First-principles data

Compound & Symmetry & System & Method & Remark & Defect formation energy with E$_{F}$ halfway between the VBM and CBM [eV] \\
\hline
nowackiite (Cu$_{6}$Zn$_{3}$As$_{4}$S$_{12}$) & - & Co$_\text{Zn}$, in the growth limit that most favours this defect & r2SCAN with HSE06 band edges & further charges may be stable & 0.22 \\
Ag$_{2}$Ti$_{4}$O$_{9}$ & C2/m, monoclinic & V$_\text{Ti}$, 4i, frac. coords. 0.3 0 0.61, atomic μ fixed by the host's decomposition phases & r2SCAN with HSE06 band edges & further charges may be stable & -0.56 \\
olivine-type Mg$_{2}$GeSe$_{4}$ & - & Li$_\text{Mg}$, 4c site (0.23, 0.25, 0.5), most favorable growth conditions for this defect & r2SCAN with HSE06 band edges & - & 0.14 \\
K$_{2}$AgAs$_{3}$Se$_{6}$ & P2$_{1}$/c, monoclinic & V$_\text{Se}$, at (0.09, 0.22, 0.06), Wyckoff 4e, for the growth condition that minimizes the defect's E$_{f}$ & r2SCAN+rVV10 with HSE06 band edges & further charges may be stable & 1.36 \\
AgGaSiS4 & I-4 & Sr on Ag's site, in the growth that favours it most & r2SCAN with HSE06 band edges & further charges may be stable & 1.62 \\
HgZn$_{2}$Se$_{3}$ & Cc, monoclinic & Li$_\text{Zn}$, at (0.0, 0.25, 0.51) on Wyckoff site 4a, growth optimized to form this defect & r2SCAN+rVV10 with HSE06 band edges & - & 0.17 \\
La$_{2}$SiO$_{4}$Se & Pbcm, orthorhombic & F$_\text{O}$, at (0.23, 0.58, 0.03), Wyckoff 8e, for the growth condition that minimizes the defect's E$_{f}$ & r2SCAN with HSE06 band edges & - & 1.60 \\
RbMoO3(IO3) & Pna21 & interstitial O, in equilibrium with the phases into which the crystal would decompose & r2SCAN with HSE06 band edges & - & 1.58 \\
calcium magnesium metasilicate diopside & - & Al$_\text{Si}$, in the growth limit that most favours this defect & r2SCAN with HSE06 band edges & - & -0.03 \\
alpha-zirconium diiodide & - & V$_\text{Zr}$, at (0.69, 0.25, 0.0), Wyckoff 2e, for the growth condition that minimizes the defect's E$_{f}$ & r2SCAN+rVV10 with HSE06 band edges & further charges may be stable & 0.68 \\
MgCd4S5 & R3m & Cd on S's site, site 3a at 0 0 0.15, in the growth that favours it most & r2SCAN+rVV10 with HSE06 band edges & - & 1.63 \\
Ba$_{3}$Si$_{4}$P$_{6}$ & P2$_{1}$/m, monoclinic & O$_\text{P}$, Wyckoff position 4f (0.29, 0.0, 0.18), growth conditions most favorable for the defect & r2SCAN with HSE06 band edges & - & 0.90 \\
MgZn$_{2}$N$_{2}$ & P-3m1, trigonal & N$_\text{Zn}$, host decomposition products as atomic reservoirs & r2SCAN with HSE06 band edges & further charges may be stable & 2.86 \\
Mg$_{2}$SiO$_{4}$ (magnesium orthosilicate) & P-3m1, trigonal & Mg$_\text{Si}$, in the growth limit that most favours this defect & r2SCAN with HSE06 band edges & further charges may be stable & 2.55 \\
Li$_{4}$UO$_{5}$ & I4/m, tetragonal & Zn$_\text{Li}$, in the growth limit that most favours this defect & r2SCAN with HSE06 band edges & further charges may be stable & -0.20 \\
Ir2S3 & Pbcn & As on S's site, site 8d at 0.15 0.11 0.39, in the growth that favours it most & r2SCAN with HSE06 band edges & - & 1.09 \\
CaSiN2 & Pbca & Ca vacancy, site 8c at 0.24 0.51 0.57, in the growth that favours it most & r2SCAN with HSE06 band edges & - & -0.03 \\
LaSb$_{3}$Te$_{6}$ & P2$_{1}$/m, monoclinic & Te$_\text{i}$, in the growth limit that most favours this defect & r2SCAN+rVV10 with HSE06 band edges & - & 1.21 \\
ZnSnAsP & I212121 & P on As's site, in the growth that favours it most & r2SCAN with HSE06 band edges & - & -0.04 \\
BaCa$_{2}$(CO$_{3}$)$_{2}$F$_{2}$ & Cmcm, orthorhombic & K$_\text{Ba}$, in the growth limit that most favours this defect & r2SCAN with HSE06 band edges & further charges may be stable & -0.68 \\
Mg2ZnP2 & P3m1 & interstitial P, in the growth that favours it most & r2SCAN with HSE06 band edges & - & 1.80 \\
Al$_{7}$BN$_{8}$ & Cm, monoclinic & As$_\text{Al}$, 4b (0.34 0.24 0.17), allowed μ$_{i}$ giving the lowest defect E$_{form}$ & r2SCAN with HSE06 band edges & further charges may be stable & 2.54 \\
Rb$_{2}$Hg$_{2}$SnTe$_{4}$ & C2/m, monoclinic & Hg$_\text{Sn}$, in the growth limit that most favours this defect & r2SCAN+rVV10 with HSE06 band edges & - & 0.24 \\
BaSrAg$_{2}$Te$_{2}$F$_{2}$ & P4mm, tetragonal & V$_\text{Ag}$, in the growth limit that most favours this defect & r2SCAN with HSE06 band edges & - & -0.22 \\